Calculated properties

(001)-oriented polar orthorhombic Hf₀.₅Zr₀.₅O₂ film (space group Pca2_1) between two short-circuited NbN(110) electrodes, 8 cation planes thick, ordered alloy, rock-salt NbN strained to fit the film, abrupt single-domain model, polarization counted from cubic fluorite, at the interface that the polarization points toward
functional: r2SCAN+rVV10
remark: not checked against measurements; the film reconstructed here
areal density of contacts from the film's Hf to the electrode's N: 3.8 per nm²
shortest length of contacts from the film's Hf to the electrode's N: 2.20 Å
mean length of contacts from the film's Hf to the electrode's N: 2.24 Å
areal density of contacts from the film's Zr to the electrode's Nb: 13.9 per nm²
shortest length of contacts from the film's Zr to the electrode's Nb: 2.74 Å
mean length of contacts from the film's Zr to the electrode's Nb: 3.27 Å

(001)-oriented polar orthorhombic Hf₀.₅Zr₀.₅O₂ film (space group Pca2_1) between two short-circuited TiN(110) electrodes, 8 cation planes thick, ordered alloy, rock-salt TiN strained to fit the film, abrupt single-domain model, polarization counted from cubic fluorite, at the interface that the polarization points toward
functional: r2SCAN+rVV10
remark: not checked against measurements; the film reconstructed here
areal density of contacts from the film's Hf to the electrode's N: 5.0 per nm²
shortest length of contacts from the film's Hf to the electrode's N: 2.14 Å
mean length of contacts from the film's Hf to the electrode's N: 2.29 Å
areal density of contacts from the film's Zr to the electrode's Ti: 15.1 per nm²
shortest length of contacts from the film's Zr to the electrode's Ti: 2.76 Å
mean length of contacts from the film's Zr to the electrode's Ti: 3.25 Å